Simulation summary

## ilmenite CdSnO3 (space group R-3), -1% uniaxial strain along [11-20]
LDA results
average volume per atom: 12.7 A^3/atom

## beta-cristobalite-type GeO2 (space group I-42d)
PBEsol results
K0: 27 GPa
observed: GeO2 (amorphous): bulk modulus 23.9 GPa